DFT results

- TaIrRh [#194]: HSE06 hybrid DFT density of electronic states g(E) within roughly 0.2 eV on either side of the Fermi level 0.526 states/eV per atom
- V₄Pt (101̄1) [#166], slab thickness = 3.5 Å: TASK density of electronic states g(E) within roughly 0.2 eV on either side of the Fermi level 1.033 states/eV per atom
- CrMoAs₂ [#26]: DFT-LDA density of electronic states g(E) within roughly 0.2 eV on either side of the Fermi level 0.887 states/eV per atom
- Hf₄Ru₃Ir, thin film exposing the (100) face, approximately 11 Å thick, {110} in cubic notation, with platinum replacing the outermost ruthenium: r2SCAN meta-GGA density of electronic states g(E) within roughly 0.2 eV on either side of the Fermi level 0.385 states/eV per atom
- AuCuSn₂ (101̄0) [#164], slab thickness = 7.3 Å: HSE06 hybrid DFT density of electronic states g(E) within roughly 0.2 eV on either side of the Fermi level 0.437 states/eV per atom
- Co3Zn2Ge2, (0001) film, about 13 Å thick (on the ordered crystal's own axes), with Cd for the outermost Zn: DFT (PBEsol) density of electronic states g(E) within roughly 0.2 eV on either side of the Fermi level 0.684 states/eV per atom
- Y₂HfRh₂ [#127]: r2SCAN meta-GGA density of electronic states g(E) within roughly 0.2 eV on either side of the Fermi level 0.703 states/eV per atom
- Ag5Al [P-3m1], (10-10) surface, 10.0 Å film: rev-vdW-DF2 density of electronic states g(E) within roughly 0.2 eV on either side of the Fermi level 0.285 states/eV per atom
- Zr₃Cr₂N₅ (100) [#12], slab thickness = 17.5 Å: HSE12s density of electronic states g(E) within roughly 0.2 eV on either side of the Fermi level 0.169 states/eV per atom, spin polarisation of the electronic states near the Fermi level -32.66 %, largest single-site spin moment (m_max) 3.079 μ_B
- Ca₃CuN₂O (110) [#123], slab thickness = 9.8 Å: HSE06 hybrid DFT density of electronic states g(E) within roughly 0.2 eV on either side of the Fermi level 0.357 states/eV per atom
- Sc₃Ru₂Co (101) [#123], slab thickness = 11.9 Å: DFT (PBEsol) density of electronic states g(E) within roughly 0.2 eV on either side of the Fermi level 0.964 states/eV per atom
- Ta₇Mo [#139]: OFR2 density of electronic states g(E) within roughly 0.2 eV on either side of the Fermi level 1.218 states/eV per atom